Computed values

At the MS-PBEl level, Hg3AlSn4 (Cmmm) (on the lattice of In3AlSn4) (remark: doubtful) shows a density of states within about 0.2 eV of the Fermi energy of 0.452 states/eV per atom.
According to DFT-PBEsol, Mn4Fe8CoNi (C2) (remark: doubtful) has a net spin moment of 0.43 μB per atom.
According to DFT-PBEsol, HfNb$_5$AlN$_7$ (I4mm) has an atomic volume of 10.4 Å3/atom.
According to r²SCAN+rVV10, Sn$_2$SbTe$_2$Se (Pm) has an avg. 1NN shell distance (Sn site) of 2.971 Å.
According to r²SCAN+rVV10, CsRhS$_2$ (R3m) has a conduction-band effective mass of 0.51 m_0.
At the DFT-r2SCAN level, ScGaB2O6 (R-3) shows an incompressibility of 194 GPa.
At the DFT (LDA) level, Sc4InSeS2 (P2/m) shows a density of states within about 0.2 eV of the Fermi energy of 0.504 states/eV per atom.
According to SCAN, ZrCrSe$_4$ (P2/m) has a net spin moment of 0.40 μB per atom.